PtKF6 (11-20) surface (space group R-3m), film thickness 11.4 Å by SOGGA => electron work function 8.03 eV
ZnRb2AsH (space group P21/m), V_H (q = 0), supercell size: 30 atoms by HSE06 => computed energy gap between occupied and unoccupied states 0.797 eV, net spin magnetisation per cell 1 μB, largest single-site spin moment (m_max) 0.080 μB